First-principles data

Al2 Pt4 Y3 (C2/m)
functional: r2SCAN meta-GGA
unscreened intraband plasma energy: 3.97 eV
minimum unscreened ħω_p over polarizations: 2.84 eV
position of the lowest plasmon resonance: 12.97 eV
quasi-static Q_LSPR (−ε1/ε2) at 633 nm: 0.38
fraction of incident sunlight absorbed by an opaque specimen: 40 %
T_vis of a 10 nm film: 39 %

ordered MgTe0.5S0.5 (R3m)
functional: r²SCAN+rVV10
mn* parallel to the (001) plane: 0.29 m₀
electron effective mass along [001]: 0.24 m₀

F4 Rb1 Y1 (Cmcm)
functional: r2SCAN meta-GGA
n(Rb 4p) per atom summed over filled states: 6.0
occupied Rb 4p band centre relative to the VBM: -6.55 eV
n(Y 4d) per atom summed over filled states: 1.0
occupied Y 4d band centre relative to the VBM: -1.92 eV
n(F 2p) per atom summed over filled states: 5.6
occupied F 2p band centre relative to the VBM: -1.12 eV

B6 Ba3 Ge2 O16 (P-1)
functional: r²SCAN + SOC
r²SCAN bandgap including SOC: 5.08 eV

In3 Mg3 Ni2 Pt1 (P-62m)
functional: r2SCAN meta-GGA
plasma frequency: 4.57 eV
rms Fermi velocity ⟨v_F²⟩^(1/2): 6.25 ×10⁵ m/s
product of resistivity and mean free path: 16.2 ×10⁻¹⁶ Ω m²
lowest Drude plasma frequency: 4.02 eV
maximum plasma frequency: 4.83 eV
product of bulk resistivity and mean free path (ρ0λ) along the optimal axis: 15.7 ×10⁻¹⁶ Ω m²

monoclinic Sr2ScSbO6
functional: r2SCAN meta-GGA
n(O 2p) per atom summed over filled states: 5.2
occupied O 2p band centre relative to the VBM: -1.77 eV

B1 Hf4 In2 N1 (P-3m1)
functional: r2SCAN meta-GGA
plasma frequency: 3.61 eV
rms Fermi velocity ⟨v_F²⟩^(1/2): 5.15 ×10⁵ m/s
product of resistivity and mean free path: 20.0 ×10⁻¹⁶ Ω m²
lowest Drude plasma frequency: 2.20 eV
maximum plasma frequency: 4.14 eV
product of bulk resistivity and mean free path (ρ0λ) along the optimal axis: 15.7 ×10⁻¹⁶ Ω m²

Co3 Ir1 Ni3 (P63/m)
functional: r2SCAN meta-GGA
ΔHf: 0.01 eV/atom

B1 In1 Na2 S4 (I-4)
functional: HSE06 hybrid DFT
calculated lowest direct bandgap: 3.60 eV
calculated band gap in the presence of spin-orbit coupling: 3.60 eV

Ti3PtZn2 (P4mm)
functional: r2SCAN meta-GGA
ΔHf: -0.47 eV/atom

Al2 Bi1 Pd8 (Cm)
functional: r2SCAN meta-GGA
total DOS at the Fermi energy calculated with SOC: 0.42 per eV per atom

Ce1 Co1 Si1 (P4/nmm)
functional: r2SCAN meta-GGA
bulk modulus B0: 72 GPa

Co1 Na1 Nb1 Se3 (P21/m)
functional: r2SCAN meta-GGA
Co quadrupolar coupling magnitude: 55.5 MHz
highest NQR transition frequency for Co: 11.1 MHz
EFG Vzz (Nb): -5.53 ×10²¹ V/m²
η of the EFG at Nb: 0.35
Nb quadrupolar coupling magnitude: 42.8 MHz
highest NQR transition frequency for Nb: 7.07 MHz

Ag2WSe4 (I-42m)
functional: r²SCAN+rVV10
shortest W–Se bond length: 2.37 Å
shortest Ag–Se bond length: 2.60 Å

quadruple perovskite BiMn7O12 (C2/m)
functional: r²SCAN+U
plasma frequency: 2.00 eV
rms Fermi velocity ⟨v_F²⟩^(1/2): 3.47 ×10⁵ m/s
product of resistivity and mean free path: 46.7 ×10⁻¹⁶ Ω m²
lowest Drude plasma frequency: 1.67 eV
maximum plasma frequency: 2.17 eV
product of bulk resistivity and mean free path (ρ0λ) along the optimal axis: 40.3 ×10⁻¹⁶ Ω m²

Ru3Al2B2 (Cmmm)
functional: r2SCAN meta-GGA
remark: metallic, and in good metals electrons carry most of the heat
κel at room temperature from the Wiedemann–Franz relation: 18 W/m-K
B/G ratio: 2.17
longitudinal sound velocity: 7.10 km s⁻¹
transverse sound velocity: 3.79 km s⁻¹
vm: 4.24 km s⁻¹
Debye temperature TD: 565 K
glass limit of κ_lat: 1.6 W/m-K

Ba2 Cd1 O6 U1 (C2/m)
functional: r²SCAN + SOC
r²SCAN bandgap including SOC: 1.75 eV

F1 O1 Rh1 (Pmmn)
functional: r²SCAN+rVV10
EFG Vzz (F): -13.5 ×10²¹ V/m²
η of the EFG at F: 0.49

Al8 B1 Ir4 (I41/acd)
functional: r2SCAN meta-GGA
EFG Vzz (B): 2.63 ×10²¹ V/m²
η of the EFG at B: 0.05
B quadrupolar coupling magnitude: 2.58 MHz
highest NQR transition frequency for B: 1.29 MHz

BaSr2MnBr8 (P2/m)
functional: r²SCAN+U+rVV10
atomic volume: 35.3 Å³/atom

Ni5 Pd1 Se8 (F-43m)
functional: HSE06 hybrid DFT
calculated bandgap energy: 0.00 eV

Al1 Ni3 Sc3 (Cmcm)
functional: r2SCAN meta-GGA
Sc 3d PDOS at EF (states/eV/Sc atom): 0.58
Ni 3d PDOS at EF (states/eV/Ni atom): 0.35
Al 3p PDOS at EF (states/eV/Al atom): 0.49

C11H16Cl3N5Pd (P-1)
functional: r²SCAN+rVV10
electron m* (∥ a): 1.0 m₀
effective mass of electrons at an angle of 22° to [01−1]: 20 m₀

Cu2 La1 Sb2 (Cmcm)
functional: r2SCAN meta-GGA
interband part of Im ε(ω) at a photon energy of 3 eV: 15
interband part of Im ε(ω) at a photon energy of 5 eV: 8.7